{"formula": "Fe₃Al₂Ge", "sg": "P-3m1", "case": "lattice parameters set to Fe₃Al₂Si values", "xc": "r2SCAN", "density of states within about 0.2 eV of the Fermi level [states/eV per atom]": 0.772, "spin polarisation near the Fermi level [%]": -64.13, "largest spin moment on one atom [μB]": 0.681}
{"formula": "SrZrAu2Zn2", "sg": "P-3m1", "xc": "LDA", "density of states within about 0.2 eV of the Fermi level [states/eV per atom]": 0.620}
{"formula": "Zr2AlC", "sg": "P63/mmc", "case": "on the lattice of Ti2AlC", "xc": "SCAN", "density of states within about 0.2 eV of the Fermi level [states/eV per atom]": 0.611}
{"formula": "CoCu₂", "sg": "C2/m", "case": "lattice parameters set to IrCu₂ values", "xc": "r2SCAN", "density of states within about 0.2 eV of the Fermi level [states/eV per atom]": 0.625, "spin polarisation near the Fermi level [%]": -53.09, "largest spin moment on one atom [μB]": 2.000}
{"formula": "TiRhCu₂", "sg": "I4/mmm", "xc": "PBEsol", "density of states within about 0.2 eV of the Fermi level [states/eV per atom]": 0.412, "mean Fermi velocity [10⁵ m/s]": 3.918, "shear modulus (Hill average) [GPa]": 68.53, "Young's modulus (Hill average) [GPa]": 183.9, "elastic constant C11 [GPa]": 262.6, "elastic constant C12 [GPa]": 189.0}
{"formula": "ZnY₃N", "sg": "Pm-3m", "case": "lattice parameters set to MgY₃N values", "xc": "LDA", "density of states within about 0.2 eV of the Fermi level [states/eV per atom]": 0.903}
{"formula": "Ba₂LaZrO₆", "sg": "C2/m", "xc": "PBEsol", "density of states within about 0.2 eV of the Fermi level [states/eV per atom]": 0.972}
{"formula": "InAl₃N₃As", "sg": "Pm", "xc": "r2SCAN", "density of states within about 0.2 eV of the Fermi level [states/eV per atom]": 0.048}
{"formula": "Ca2O2Cl3", "sg": "C2/m", "xc": "AM05", "density of states within about 0.2 eV of the Fermi level [states/eV per atom]": 0.646}
{"formula": "InRhPdZn", "sg": "F-43m", "case": "on the lattice of CdRhPdZn", "xc": "WC", "density of states within about 0.2 eV of the Fermi level [states/eV per atom]": 0.483, "mean Fermi velocity [10⁵ m/s]": 5.409}
{"formula": "IrGaAl₂", "sg": "Cmcm", "case": "lattice parameters set to CoGaAl₂ values", "xc": "r2SCAN", "density of states within about 0.2 eV of the Fermi level [states/eV per atom]": 0.271}
{"formula": "Sr₂Au", "sg": "Cmce", "xc": "LDA", "density of states within about 0.2 eV of the Fermi level [states/eV per atom]": 0.785}
{"formula": "La3SnO", "sg": "Pm-3m", "xc": "HSE06", "density of states within about 0.2 eV of the Fermi level [states/eV per atom]": 0.753}
{"formula": "Ca3Zn", "sg": "Pm-3m", "xc": "HISS", "density of states within about 0.2 eV of the Fermi level [states/eV per atom]": 0.733}
{"formula": "HfTiSn2", "sg": "P4/mmm", "xc": "PBEsol", "density of states within about 0.2 eV of the Fermi level [states/eV per atom]": 0.570, "mean Fermi velocity [10⁵ m/s]": 4.386, "Drude plasma energy (mean over directions) [eV]": 4.668, "Drude plasma energy (in the basal plane) [eV]": 4.865, "resistivity times mean free path, ρλ (mean over directions) [10⁻¹⁶ Ω m²]": 13.68, "resistivity times mean free path, ρλ (in the basal plane) [10⁻¹⁶ Ω m²]": 12.86}
{"formula": "InAlPSb", "sg": "R3m", "case": "(0001)-plane biaxial strain: -2.4%", "xc": "vdW-DF-C09", "density of states within about 0.2 eV of the Fermi level [states/eV per atom]": 0.107}